According to DFT-PBEsol, monoclinic Rh₃NiB₂(100) surface [#12] (10.9 Å thick) has a density of states within about 0.2 eV of the Fermi level of 0.919 states/eV per atom.
According to r2SCAN+rVV10, a magnesium dopant on a gold site (Mg_Au) in orthorhombic NaAuO₂ [#63] (1/8 substitution) has a substitution energy of -3.93 eV.
According to rev-vdW-DF2, a sheet of CdGeBr4 [C2/m] (1 layer) has an electron affinity of 4.08 eV.
At the DFT-PBEsol level, BaMgAuSiGe [C2221] (remark: doubtful: it relaxed to a cell whose proportions differ from the given one's by over 8%) shows a density of states within about 0.4 eV of the Fermi level of 0.279 states/eV per atom and an energy of mixing from BaMgAuSi2 and BaMgAuGe2 in the I-4m2 structure of -0.894 meV/atom.
At the AM05 level, monoclinic RbLiCuAs [#11] (remark: doubtful: it includes the strain energy of another functional's geometry) shows a formation energy of -0.35 eV/atom.
At the DFT-PBEsol level, monoclinic TaNbO₅(010) surface [#11] (9.6 Å thick) shows an electron affinity of 4.12 eV.
According to DFT-PBEsol, tetragonal Ag₄Cu(101) surface [#129] (11.3 Å thick) has a work function of 4.38 eV.
At the DFT-PBEsol level, monoclinic Ag₂Al(001) surface [#15] (9.2 Å thick) shows a surface energy of 0.99 J/m2.
According to MS-B86bl, a bismuth dopant on a hafnium site (Bi_Hf) (next to 3 N) in monoclinic Hf₃Zr₃CN₃ [#8] (1/9 substitution) (remark: doubtful: it includes the strain energy of another functional's geometry) has a substitution energy of 2.12 eV.
At the PBEsol+DMFT level, a silver dopant on a nickel site (Ag_Ni) in orthorhombic RhCo₃Ni₂Al₆ [#69] (1/4 substitution) shows a largest lasting moment of a d shell in the paramagnet of 0.403 μB and a largest instantaneous moment of a d shell of 1.372 μB.
At the PBEsol+DMFT level, Sn substituting for Ni in ilmenite NiTiO3 [R-3] (25% Sn) (remark: not the ground state) shows a largest lasting moment of a d shell in the paramagnet of 1.876 μB and a largest instantaneous moment of a d shell of 1.917 μB.
According to DFT-r2SCAN, tetragonal Mg₂Sc₃Cu(110) surface [#123] (9.2 Å thick) has a density of states within about 0.2 eV of the Fermi level of 1.045 states/eV per atom.
At the DD-r2SCANH level, a chromium dopant on a sulfur site (Cr_S) in rhombohedral GaS [#166] (25% Cr doping) (remark: doubtful) shows a net spin moment of the cell of 0.080 μB and a largest spin moment on one atom of 0.335 μB.
At the optB88-vdW level, tetragonal CdS(101) surface [#136] (10.7 Å thick) shows an electron affinity of 4.50 eV. As measured, CdS (P63mc) has an electron affinity of 4.5 eV (n-type).
At the DFT-r2SCAN level, orthorhombic CaLaSi₂ [#63] shows a density of states within about 0.2 eV of the Fermi level of 0.484 states/eV per atom.
At the mBEEF level, tetragonal NbFeNiGa(100) surface [#119] (7.7 Å thick) shows a work function of 4.35 eV.
According to HSE03, tetragonal Zr₂NbAu [#123] has a density of states within about 0.2 eV of the Fermi level of 0.880 states/eV per atom and a mean Fermi velocity of 4.359 10⁵ m/s.
At the DFT-r2SCAN level, a vanadium dopant on a titanium site in cubic Ti₂MoCo [#225] (1/16 substitution) shows a substitution energy of 0.02 eV.
According to DFT (LDA), a titanium dopant on a cadmium site (Ti_Cd) in chalcopyrite CdSiP₂ (1/10 substitution) (remark: doubtful) has a theoretical widest gap near the Fermi level of 0.833 eV. In the lab, undoped CdSiP2 (chalcopyrite, I-42d) shows a band gap of 2.1 eV (300 K).
According to TPSS, a vanadium dopant on a tin site in cubic IrSn₂ [#225] (1/16 substitution) (remark: doubtful: it includes the strain energy of another functional's geometry) has a substitution energy of 0.28 eV.
At the DFT-r2SCAN level, a germanium dopant on an antimony site (Ge_Sb) (5-fold site) in orthorhombic Sr₂Ir₄SnSb₃ [#21] (1/9 substitution) shows a substitution energy of -0.06 eV.
According to PBEsol+D3, tetragonal KNaCdSnS₄(100) surface [#82] (17.4 Å thick) has an electron affinity of 4.12 eV.
At the mBEEF level, tetragonal CoRu₃Cu₂Al₆ [#107] (remark: doubtful: it includes the strain energy of another functional's geometry) shows an energy of mixing from Ru2CuAl3 and Co2CuAl3 in the P4/mmm structure of 6.508 meV/atom.
At the r2SCAN+SOC level, the (100) surface of CaScPt2Al [I-4m2] (6.2 Å film) shows a surface energy of 1.24 J/m2.